compound, system, functional, bond angle Si-H-Si [degrees]
4H-silicon carbide, "H–O defect pair (H_i–O_C), 4H polytype, charge -1, C1 symmetry, atom: the defect's H, with 2 Si as neighbours", r²SCAN, 131